{"formula": "ScSeTe3Y", "sg": "P-1, triclinic", "case": "temperature: 600, bands: hse06, carriers: electrons, doping: 19", "xc": "AMSET without the carriers' screening of phonons (r²SCAN's bands fitted to HSE06's, with spin-orbit coupling)", "mobility of electrons at 600 K by AMSET [cm²/(V s)]": 36, "mobility of electrons at 600 K by AMSET along the second-best axis [cm²/(V s)]": 1, "share of polar phonons in the pure crystal's scattering of electrons at 600 K [%]": 49, "rate at which polar phonons scatter electrons in the pure crystal at 600 K [per ps]": 101.6, "mobility with 10¹⁹ electrons per cm³ at 600 K by AMSET [cm²/(V s)]": 34, "conductivity with 10¹⁹ electrons per cm³ at 600 K by AMSET [S/cm]": 54}
{"formula": "KSnSb", "sg": "P3m1", "case": "temperature: 600, bands: hse06, carriers: electrons, doping: 19", "xc": "AMSET without the carriers' screening of phonons (r²SCAN's bands fitted to HSE06's, with spin-orbit coupling)", "mobility of electrons at 600 K by AMSET [cm²/(V s)]": 131, "mobility of electrons at 600 K by AMSET along the second-best axis [cm²/(V s)]": 155, "share of polar phonons in the pure crystal's scattering of electrons at 600 K [%]": 84, "rate at which polar phonons scatter electrons in the pure crystal at 600 K [per ps]": 52.0, "mobility with 10¹⁹ electrons per cm³ at 600 K by AMSET [cm²/(V s)]": 106, "conductivity with 10¹⁹ electrons per cm³ at 600 K by AMSET [S/cm]": 169}
{"formula": "Ag2HgSiTe4", "sg": "Pc, monoclinic", "case": "temperature: 600, bands: hse06, carriers: electrons, doping: 19", "xc": "AMSET without the carriers' screening of phonons (r²SCAN's bands fitted to HSE06's, with spin-orbit coupling)", "mobility of electrons at 600 K by AMSET [cm²/(V s)]": 265, "mobility of electrons at 600 K by AMSET along the second-best axis [cm²/(V s)]": 251, "share of polar phonons in the pure crystal's scattering of electrons at 600 K [%]": 95, "rate at which polar phonons scatter electrons in the pure crystal at 600 K [per ps]": 52.3, "mobility with 10¹⁹ electrons per cm³ at 600 K by AMSET [cm²/(V s)]": 175, "conductivity with 10¹⁹ electrons per cm³ at 600 K by AMSET [S/cm]": 280}
{"formula": "OsTe4W2", "sg": "P1, triclinic", "xc": "AMSET without the carriers' screening of phonons (r²SCAN's bands fitted to HSE06's, with spin-orbit coupling)", "mobility of electrons at 600 K by AMSET [cm²/(V s)]": 46, "peak power factor with electrons at 600 K by AMSET [μW/(cm K²)]": 22.4, "Seebeck coefficient with 10¹⁹ electrons per cm³ at 600 K by AMSET [μV/K]": -432, "peak figure of merit with electrons at 600 K for an assumed lattice": 1.06, "mobility of electrons at 600 K by AMSET along the second-best axis [cm²/(V s)]": 47, "rate at which polar phonons scatter electrons in the pure crystal at 600 K [per ps]": 16.8}
{"formula": "AsAu2SbTe2", "sg": "P2_1, monoclinic", "xc": "AMSET without the carriers' screening of phonons (r²SCAN's bands fitted to HSE06's, with spin-orbit coupling)", "mobility of electrons at 600 K by AMSET [cm²/(V s)]": 560, "Seebeck coefficient with 10¹⁹ electrons per cm³ at 600 K by AMSET [μV/K]": -323, "mobility of electrons at 600 K by AMSET along the second-best axis [cm²/(V s)]": 597, "rate at which polar phonons scatter electrons in the pure crystal at 600 K [per ps]": 8.4, "share of polar phonons in the pure crystal's scattering of electrons at 600 K [%]": 79, "conductivity with 10¹⁹ electrons per cm³ at 600 K by AMSET [S/cm]": 514}
{"formula": "Au2GaInTe4", "sg": "I222, orthorhombic", "case": "temperature: 600, bands: hse06, carriers: electrons, doping: 19", "xc": "AMSET without the carriers' screening of phonons (r²SCAN's bands fitted to HSE06's, with spin-orbit coupling)", "mobility of electrons at 600 K by AMSET [cm²/(V s)]": 159, "mobility of electrons at 600 K by AMSET along the second-best axis [cm²/(V s)]": 179, "share of polar phonons in the pure crystal's scattering of electrons at 600 K [%]": 98, "rate at which polar phonons scatter electrons in the pure crystal at 600 K [per ps]": 44.1, "mobility with 10¹⁹ electrons per cm³ at 600 K by AMSET [cm²/(V s)]": 118, "conductivity with 10¹⁹ electrons per cm³ at 600 K by AMSET [S/cm]": 189}
{"formula": "tin sesquiselenide", "sg": "Pnma, orthorhombic", "case": "temperature: 600, bands: hse06, carriers: electrons, doping: 19", "xc": "AMSET without the carriers' screening of phonons (r²SCAN's bands fitted to HSE06's, with spin-orbit coupling)", "mobility of electrons at 600 K by AMSET [cm²/(V s)]": 20, "mobility of electrons at 600 K by AMSET along the second-best axis [cm²/(V s)]": 15, "share of polar phonons in the pure crystal's scattering of electrons at 600 K [%]": 94, "rate at which polar phonons scatter electrons in the pure crystal at 600 K [per ps]": 149.9, "mobility with 10¹⁹ electrons per cm³ at 600 K by AMSET [cm²/(V s)]": 19, "conductivity with 10¹⁹ electrons per cm³ at 600 K by AMSET [S/cm]": 31}
{"formula": "In2Se3", "sg": "C2", "case": "temperature: 600, bands: hse06, carriers: electrons, doping: 19", "xc": "AMSET without the carriers' screening of phonons (r²SCAN's bands fitted to HSE06's, with spin-orbit coupling)", "mobility of electrons at 600 K by AMSET [cm²/(V s)]": 20, "mobility of electrons at 600 K by AMSET along the second-best axis [cm²/(V s)]": 21, "share of polar phonons in the pure crystal's scattering of electrons at 600 K [%]": 90, "rate at which polar phonons scatter electrons in the pure crystal at 600 K [per ps]": 196.6, "mobility with 10¹⁹ electrons per cm³ at 600 K by AMSET [cm²/(V s)]": 20, "conductivity with 10¹⁹ electrons per cm³ at 600 K by AMSET [S/cm]": 31}